HCHO adsorbed on Mo(110) precovered with 2.3 acac per nm², 1.75 nm² cell, acac: acetylacetonate by rev-vdW-DF2 (remark: the layer has a lower arrangement that the search missed) => d_min(C–Mo), adsorbate C to surface Mo 2.30 Å, d_min(H–Mo), adsorbate H to surface Mo 2.08 Å, d_min(O–Mo), adsorbate O to surface Mo 2.12 Å, r_max(C–H), adsorbate-internal bonds 1.15 Å, d_C–O of the adsorbed species 1.43 Å